First-principles data

CdSiSe (space group P3m1), under 1 GPa by rMS-RPBEl → average volume per atom 21.1 A^3/atom
CdSn2O2Br2 (space group C2/m) by MS2 → calculated band gap 1.96 eV
Sn4SiGe3 (space group R3m), [0001] axis strained uniaxially by -1.5% by HLE17 → calculated band gap 0.00 eV
Rh-Ru-Al compound Rh2RuAl4 (space group R3m), +1% equibiaxial strain in (0001) by GGA-PBEsol (remark: doubtful: the average over energy may be far from the value at the Fermi level itself, and can even change the other way) → mean density of states in a window of roughly ±0.2 eV centred on EF 0.655 states/eV per atom